Simulation summary

compound & system & method & remark & ⁶⁹Ga isotropic hyperfine coupling [MHz] & ⁶⁹Ga anisotropic hyperfine parameter b (A∥ = a + 2b) [MHz] \\
\hline
GaN (gallium nitride) & substitutional fluorine impurity at the nitrogen site complexed with a substitutional fluorine impurity at the nitrogen site, charge +1, spin 1/2, about C1 symmetry, nucleus: Ga with 3 N at 1.95 to 1.99 Å, with the most spin & PBEsol on HSE06 geometries & this charge is never the stable one; the isotropic part lacks core polarization & 998 & 42.3 \\